DFT results

| Formula | System | Theory | Remark | Binding energy (positive if bound) relative to interstitial H 4.3 Å into the β-Ga2O3 (Fermi level at mid-gap of β-Ga2O3) [eV] | Binding energy (positive if bound) relative to interstitial H 4.3 Å into the β-Ga2O3 (Fermi level at the CBM of β-Ga2O3) [eV] |
|---|---|---|---|---|---|
| N on O's site with added H near the interface of amorphous Al2O3 on β-Ga2O3(-201) | 3.3 Å into the β-Ga2O3 from interface 1 | HSE | one site in one model; not checked against measurements | 1.32 | 2.00 |